{"formula": "Ba2PbB6O12", "sg": "R-3c", "case": "300 K", "xc": "DFT (r2SCAN)", "κL,a [W/m-K]": 1.4, "κL,b [W/m-K]": 1.4, "lattice thermal conductivity along the c axis [W/m-K]": 1.2}
{"formula": "CaCoP4O12", "sg": "C2/c", "case": "at 300 K", "xc": "r2SCAN+U", "κL ∥ a (within one 100 nm grain) [W/m-K]": 1.5, "lattice thermal conductivity along the b axis within a single 100 nm grain [W/m-K]": 1.9, "c-axis lattice thermal conductivity of a single 100 nm grain [W/m-K]": 1.6}